formula  space group  functional  mean interband ε2 from 800 to 2500 nm
Mo2As3P  Cm  DFT (r2SCAN)  18
Ga2 Nb2 Ti1  P4/mbm, no. 127  DFT (r2SCAN)  27
Zr5Si2As2  Cmce  DFT (r2SCAN)  39
SrAu2Zn  Pnma  DFT (r2SCAN)  31
P1 Pd6 Sb2  P$\bar{6}$2m, no. 189  DFT (r2SCAN)  27
Ca2 Ge3 Nb1 Pt4  P$\bar{4}$m2, no. 115  DFT (r2SCAN)  27
Sc4GaC2Bi  P-6m2  DFT (r2SCAN)  21
Ru5 Sc2 Si2 Zr1  P4/mbm, no. 127  DFT (r2SCAN)  19
LaIr2SnP  P4/nmm  DFT (r2SCAN)  23
TiTa2Si6  C222  DFT (r2SCAN)  20
Mn1 Ni5 Te1  P4/mmm, no. 123  DFT (r2SCAN)  58
NiAu3Zn  Cmcm  DFT (r2SCAN)  20
B2 C1 La1  Pbam, no. 55  DFT (r2SCAN)  23
PtAsS  Pca21  DFT (r2SCAN)  24
La2 Ni4 P3 Zn1  P$\bar{4}$m2, no. 115  DFT (r2SCAN)  27
Fe2 Ge1 Ru1  Pmmm, no. 47  DFT (r2SCAN)  36
Zr2O  Pnnm  DFT (r2SCAN)  27
Al7 Ca2 Zn1  P4mm, no. 99  DFT (r2SCAN)  28
N1 Zn1 Zr6  P$\bar{1}$, no. 2  DFT (r2SCAN)  41
Ba3 Ge2 In4  C2/m, no. 12  DFT (r2SCAN)  15
Ag2 Al1 Sc1  P6$_{3}$/mmc, no. 194  DFT (r2SCAN)  28
Cr1 Mo4 V1  P4/mmm, no. 123  DFT (r2SCAN)  34
Al1 Ir4 Sc2 Si3  P$\bar{4}$m2, no. 115  DFT (r2SCAN)  32
La4 Ni3 Sn1  Pmm2, no. 25  DFT (r2SCAN)  34
Al1 Au5 Sr2  I4mm, no. 107  DFT (r2SCAN)  28
Y8Si11  Imm2  DFT (r2SCAN)  31
Ir3PtB3  R-3  DFT (r2SCAN)  50
Nb1 Si1 Ta1  Fmmm, no. 69  DFT (r2SCAN)  35
Au4 Mg2 Pd3  C2/m, no. 12  DFT (r2SCAN)  28
Ag1 Ge2 Pd8  Immm, no. 71  DFT (r2SCAN)  44
Pt3Zn  Cmmm  DFT (r2SCAN)  38
NbW6Mo  Cmmm  DFT (r2SCAN)  26